Simulation summary

Formula	Space group	Functional	Result
SrSiN2	I-42d, #122	r2SCAN	electrons per atom (filled shells, Si 3p) 1.2; band centre from the valence band top (filled shells, Si 3p) -4.42 eV; electrons per atom (filled shells, N 2p) 4.7; band centre from the valence band top (filled shells, N 2p) -2.46 eV
Y4NiPd3	Pmm2, #25	r2SCAN	electrons per atom (filled shells, Y 4d) 2.0; band centre from the Fermi level (filled shells, Y 4d) -2.13 eV; electrons per atom (filled shells, Ni 3d) 8.9; band centre from the Fermi level (filled shells, Ni 3d) -1.58 eV; electrons per atom (filled shells, Pd 4d) 9.3; band centre from the Fermi level (filled shells, Pd 4d) -3.49 eV
HfO2	P42/nmc	r2SCAN	electrons per atom (filled shells, Hf 5d) 1.6; band centre from the valence band top (filled shells, Hf 5d) -3.23 eV; electrons per atom (filled shells, O 2p) 4.9; band centre from the valence band top (filled shells, O 2p) -2.22 eV
InCr2Se4	Fd-3m, #227	r2SCAN	electrons per atom (filled shells, In 5s) 1.1; band centre from the Fermi level (filled shells, In 5s) -6.84 eV; electrons per atom (filled shells, In 5p) 1.5; electrons per atom (filled shells, Cr 3d) 4.7; band centre from the Fermi level (filled shells, Cr 3d) -2.90 eV; electrons per atom (filled shells, Se 4p) 4.6
Mg3Pd12Bi	P4/mmm, #123	r2SCAN	electrons per atom (filled shells, Pd 4d) 9.4; band centre from the Fermi level (filled shells, Pd 4d) -2.58 eV; electrons per atom (filled shells, Bi 6s) 1.8; band centre from the Fermi level (filled shells, Bi 6s) -11.07 eV; electrons per atom (filled shells, Bi 6p) 2.9; band centre from the Fermi level (filled shells, Bi 6p) -4.58 eV
YRu2Ga2B	P4/mmm, #123	r2SCAN	electrons per atom (filled shells, Y 4d) 1.9; band centre from the Fermi level (filled shells, Y 4d) -2.93 eV; electrons per atom (filled shells, Ru 4d) 7.3; band centre from the Fermi level (filled shells, Ru 4d) -2.82 eV; electrons per atom (filled shells, Ga 4s) 1.0; band centre from the Fermi level (filled shells, Ga 4s) -7.28 eV
Ac2NTeF	I-4m2, #119	r²SCAN+rVV10	electrons per atom (filled shells, Ac 6d) 1.5; band centre from the valence band top (filled shells, Ac 6d) -3.24 eV; electrons per atom (filled shells, Ac 5f) 0.5; band centre from the valence band top (filled shells, Ac 5f) -2.94 eV; electrons per atom (filled shells, N 2p) 3.8; band centre from the valence band top (filled shells, N 2p) -1.13 eV
MnNi14As	P4/mmm, #123	r2SCAN	electrons per atom (filled shells, Mn 3d) 5.7; band centre from the Fermi level (filled shells, Mn 3d) -2.76 eV; electrons per atom (filled shells, Ni 3d) 8.8; band centre from the Fermi level (filled shells, Ni 3d) -2.30 eV; electrons per atom (filled shells, As 4s) 1.7; band centre from the Fermi level (filled shells, As 4s) -12.74 eV